At the r2SCAN meta-GGA level, an O atom (bonded to 4 Zn; to 5 Zn without the defect; 3.47 Å from the defect) at an O vacancy (charge +2; the missing O was bonded to 1 In, 1 Ga and 1 Zn; nearest metals Ga at 1.8 Å, Zn at 1.8 Å, In at 2.2 Å, Zn at 2.8 Å and Zn at 3.3 Å) in low-density amorphous InGaZnO4 (5.53 g/cm³) (remark: such values missed their lab check; a learned potential made the glass) shows a C_Q(¹⁷O) of 3.40 MHz and a quadrupolar asymmetry parameter ηQ of 0.36.